monoclinic HfS₅Se₃Sn₂Ti in Pm, No. 6 | rev-vdW-DF2 | volume 23.2 A^3/atom
AsPI6 in R3 | DFT-LDA | volume 33.2 A^3/atom
Pt2GeSi in Pmma | r2SCAN meta-GGA | volume 15.3 A^3/atom
tetragonal Cl₅KSn₂ in I4/mcm, No. 140 | DFT (PBE) | volume 29.7 A^3/atom